[DFT (LDA)] Sn-doped orthorhombic Pbcn Hf0.5Zr0.5O2 with 6.25% of cation sites doped, polar-phase (001) in-plane lattice, ε∥ = 0%, this phase in its lowest-energy epitaxial orientation, single quasirandom Hf15Zr15Sn2O64 supercell (remark: not checked against measurements): shortest edge of the pseudocubic cell = 4.996 Å, middle edge of the pseudocubic cell = 5.201 Å, longest edge of the pseudocubic cell = 5.521 Å